DFT results

| formula | space group | functional | sizes of spin moments (with spin-orbit coupling, Mn) [μB] |
|---|---|---|---|
| MnTa$_2$Te$_4$ | C2/m | DFT (r2SCAN) | 4.27 |